Computed values

Crystal & Symmetry & Functional & Remark & Formation energy from the elements [eV per atom] & experiment \\
\hline
orthorhombic Pb2Sb2O4ICl & Amm2, No. 38 & DFT-r2SCAN & - & -1.35 & - \\
monoclinic CoSi & C2/m, No. 12 & PET-OMat-S (machine-learned potential) & - & -0.48 & CoSi (FeSi type, P213): formation enthalpy -24 kcal/mol \\
rhombohedral SrCa8Pd6 & R-3, No. 148 & rev-vdW-DF2 & doubtful: it includes the strain energy of another functional's geometry & -0.52 & - \\
hexagonal Y3Rh2PdIn3 & P-62m, No. 189 & SCAN+rVV10 & doubtful: it includes the strain energy of another functional's geometry & -0.92 & - \\
Ta4Hf3VC6 & P1 & DFT-r2SCAN & - & -0.83 & - \\
NbNiB2 & Pnma & DFT-r2SCAN & - & -0.67 & - \\
monoclinic Ca2Ag2Te2ICl & C2/m, No. 12 & DFT (LDA) & doubtful: it includes the strain energy of another functional's geometry & -1.30 & - \\
rhombohedral MgZr3Rh4 & R-3m, No. 166 & DFT-PBEsol & - & -0.76 & - \\